{"compound": "CaIn₂Te₄", "space_group": "No. 97", "method": "r2SCAN+rVV10", "formation energy [eV/atom]": -0.79}
{"compound": "SrAu₃Ge", "space_group": "No. 99", "method": "r2SCAN meta-GGA", "formation energy [eV/atom]": -0.53}
{"compound": "HgTh₂N₂", "space_group": "No. 139", "method": "r2SCAN meta-GGA", "formation energy [eV/atom]": -1.51}
{"compound": "zirconium(III) chloride", "space_group": "No. 12", "method": "HSE06+D3", "formation energy [eV/atom]": -1.99, "lab value": "ZrCl3 (phase not stated): formation enthalpy -179 kcal/mol, or -1.94 eV/atom (single crystal, 298.15 K)"}